First-principles data

1. BiIrS3 (space group #62): r2SCAN+rVV10 mean atomic volume 20.0 A^3/atom
2. MnZn2As2 (space group P-3m1): r2SCAN ferromagnetic stabilization energy relative to the lowest competing magnetic order -30 meV per magnetic atom
3. Fr2HgO2 (space group P42/mnm): r2SCAN bulk modulus B0 15 GPa
4. Be2Al3BO8 (space group P21/m): r2SCAN shear modulus of elasticity 161 GPa, E-modulus 395 GPa
5. B2NiO4 (space group #15): r2SCANh band gap calculated with the r2SCANh hybrid functional 4.68 eV, Eg,dir − Eg (r2SCANh) 0.05 eV
6. CoGaNi6 (space group #166): r2SCAN density ρ 9.21 g/cm3, decomposition energy ΔEd (compound minus competing phases) 23 meV/atom, cohesive energy 4.56 eV atom⁻¹, total DOS at the Fermi energy 0.83 per eV per atom
7. Ag2MnCO2F5 (space group P-1), (001) surface: r2SCAN E_surf 0.11 J/m2
8. (010)-oriented Bi3MnRh surface (space group #65): r2SCAN+rVV10 work function φ 4.04 eV
9. NaBeSb (space group P4/nmm): r2SCAN density ρ 3.99 g/cm3, cohesive energy 2.73 eV atom⁻¹ [lab value: NaBeSb (Ni2In type, P63/mmc): density = 3.71 g/cm³ (directly measured density)]
10. AgS6Sb2Ta (space group #166): r2SCAN+rVV10 magnetic moment 0.00 μB per atom
11. ZrRh4Ir (space group P4/mmm): a learned potential, quasi-harmonic to first order, on a structure that the potential relaxed and DFT didn't axial thermal expansivity (1/c)(dc/dT) at 300 K from an ML potential 6.6 10⁻⁶/K
12. CO6Si2 (space group #74): r2SCAN mean atomic volume 12.4 A^3/atom
13. Mn7SiTa4 (space group #164): r2SCAN density ρ 11.68 g/cm3, decomposition energy ΔEd (compound minus competing phases) 8 meV/atom, cohesive energy 5.14 eV atom⁻¹, total DOS at the Fermi energy 0.50 per eV per atom
14. Nd2Tb4O8(O2) (space group P21/c): r2SCAN+rVV10 density ρ 7.54 g/cm3, decomposition energy ΔEd (compound minus competing phases) 36 meV/atom
15. AlBaO4Rh (space group #11): r2SCAN density ρ 5.89 g/cm3, decomposition energy ΔEd (compound minus competing phases) 56 meV/atom, cohesive energy 5.60 eV atom⁻¹
16. CoNi2Zn (space group #225): r2SCAN (remark: the magnetic order is undecided) magnetic moment 0.65 μB per atom